first transition state in the aqueous cleavage of the Ge-Ge bond of Ge(GeH3)(OH)2-GeH3 (a cluster model of germanium) by F⁻, 3 further explicit waters, etchant at 1 mol/L, direct path with no adduct; at this point: Ge-F forms and Ge-Ge breaks by ωB97M-V/SMD//B3LYP-D4 -> Ge-Ge Wiberg bond order (bond to the leaving group) 0.10, intrinsic atomic orbital charge on the central Ge 1.34 e, intrinsic atomic orbital charge on the leaving Ge -0.41 e, Ge-F Wiberg bond order (forming bond) 0.54